Simulation summary

amorphous In-Ga-Zn oxide (In:Ga:Zn = 2:1:3), Zn atom (bonded to 4 O; 3.85 Å from the defect) at an O vacancy (charge +2; the missing O was bonded to 1 In, 1 Ga and 2 Zn; nearest metals Zn at 2.1 Å, Zn at 2.1 Å, In at 2.4 Å, Ga at 2.6 Å and In at 3.0 Å) | r2SCAN (remark: such values missed their lab check; a learned potential made the glass) | ⁶⁷Zn quadrupolar coupling constant C_Q 8.8 MHz | ηQ 0.57
overlayer of OH on Si-terminated CoSi₂(111), periodic surface cell of 1.12 square nanometres | rev-vdW-DF2 (remark: not checked against measurements; the surface itself rearranges; lies above a mixture of thinner and denser layers in rev-vdW-DF2) | ΔEf per adsorbate at 11.7 nm^-2 vs. H₂O(g) and H₂(g), mean -1.03 eV